Calculated properties

TiWPtAl<sub>3</sub> (space group Amm2), -2% uniaxial strain along [010]; PET-MAD-S 1.6 (machine-learned potential); V/N: 15 Å3/atom
SrRuIrSe6 (space group P312); SevenNet-l3i5 (machine-learned potential); V/N: 24 Å3/atom
Rh<sub>2</sub>PtCuAl<sub>4</sub> (space group R-3m); DFT (r2SCAN); V/N: 13 Å3/atom
MgCdSSe (space group P3m1), at 1 GPa; DFT (r2SCAN); V/N: 25 Å3/atom